DFT results

Sr3O2Cl2 [R-3m] was studied in r2SCAN+rVV10, where its ΔEf equals -2.84 eV per atom. Within DFT-HSE06, CaBiO2Br [I4mm] is found to have a theoretical minimum direct energy gap of 3.45 eV. brezinaite (Cr3S4) [C2/m] was studied in r2SCAN+rVV10, where its theoretical band-gap energy equals 0.00 eV. the barium iron ruthenium oxide Ba3Fe2RuO9 [P-3m1] was studied in DFT-r2SCAN, where its volume per atom equals 12.7 A^3/atom. CuCdBS3 [C2] was studied in HSEsol, where its volume per atom equals 17.1 A^3/atom. KNaCd2Bi2 [Amm2] was studied in DFT-r2SCAN, where its net magnetization equals 0.00 μ_B/atom. Within DFT-r2SCAN, the iron aluminum carbide Fe6Al2C [Fm-3m] is found to have a density of 6.42 g/cm3, an E_hull (compound itself excluded from the hull) of 136 meV atom⁻¹, a cohesive energy Ec of 4.78 eV per atom and an electronic DOS g(EF) of 0.59 per eV per atom. the lithium strontium phosphide Li4SrP2 [R-3m] was studied in r2SCAN+rVV10, where its density equals 2.38 g/cm3, its E_hull (compound itself excluded from the hull) equals -13 meV atom⁻¹ and its cohesive energy Ec equals 3.18 eV per atom. Gd3MgH8 [Pm-3m] was studied in DFT-r2SCAN (remark: the crystal is unstable), where its energy required to liberate one H2 molecule equals 0.46 eV per molecule. Within r2SCAN+U, the cesium iron oxide CsFe3O4 [I41/amd] is found to have a ΔEf of -1.52 eV per atom. the thallium chromium fluoride TlCrF3 [I4/mcm] (gap: HSE06, wavelength: 589, thickness: 500) was studied in an independent-particle absorption spectrum (r2SCAN+U, shifted to HSE06's gap), where its theoretical absorption onset relative to the band gap equals 0.23 eV, its spread in the absorption edge across light polarizations equals 0.01 eV, its α(589 nm) equals 0.00 per μm, its maximum theoretical power conversion efficiency (PCE) of a solar absorber layer 500 nm thick equals 8.6 %, its n(589 nm) equals 1.95 and its refractive-index anisotropy at 589 nm equals 0.117. Within DFT-PBE, the cobalt nickel silicide Co2NiSi6 [P-3m1] is found to have a net magnetization of 0.00 μ_B/atom. Within derived from the filling of voids (a learned potential's choice of filling), dicalcium manganate [I4/mmm] is found to have a specific capacity Q at full Mg insertion of 240 mAh/g. the Sc-Fe-Co compound Sc4Fe5Co3 [P2] was studied in DFT-PBE, where its highest magnetic moment on any atom equals 2.14 μB, its magnetization equals 0.82 T, its magnitude of the spin polarization at the Fermi level equals 28 % and its ferromagnetic stabilization energy relative to the lowest competing magnetic order equals 115 meV per magnetic atom. Within r2SCAN+rVV10, Mn3(NH3)Se3 [P21/m] is found to have a volume per atom of 17.9 A^3/atom. Within LDA against the same mixture, eta-W3Ni3C (compare: mixture) is found to have a ΔE_LDA vs. competing-phase mixture of 65 meV atom⁻¹. Within r2SCAN+rVV10, Ag2CuSbS3 [Cc] is found to have a density of 5.65 g/cm3 and a cohesive energy Ec of 3.42 eV per atom. the barium copper arsenide BaCu2As2 [I4/mmm] was studied in DFT-PBEsol, where its net magnetization equals 0.00 μ_B/atom. inverse perovskite Pr3InN was studied in DFT-PBE, where its ΔEf equals -0.81 eV per atom. the europium cadmium silicide EuCdSi [P63mc] was studied in DFT-r2SCAN, where its highest magnetic moment on any atom equals 6.82 μB, its magnetization equals 1.14 T, its magnitude of the spin polarization at the Fermi level equals 97 % and its ferromagnetic stabilization energy relative to the lowest competing magnetic order equals 14 meV per magnetic atom. chalcopyrite LiInTe2 [I-42d] was studied in DFT-PBE, where its volume per atom equals 34.1 A^3/atom. Within DFT-r2SCAN, yttrium tetraboride [P4/mbm] is found to have a density of 4.33 g/cm3, an E_hull (compound itself excluded from the hull) of -115 meV atom⁻¹, a cohesive energy Ec of 6.44 eV per atom and an electronic DOS g(EF) of 0.10 per eV per atom. When it is measured, the density is 4.36 g/cm³ (tetragonal). the cesium cadmium fluoride Cs3Cd2F7 [P21/m] was studied in r2SCAN+rVV10, where its density equals 5.18 g/cm3, its E_hull (compound itself excluded from the hull) equals 39 meV atom⁻¹ and its cohesive energy Ec equals 3.70 eV per atom. Within r2SCAN+rVV10, laurionite-type lead hydroxybromide is found to have a ΔEf of -1.20 eV per atom.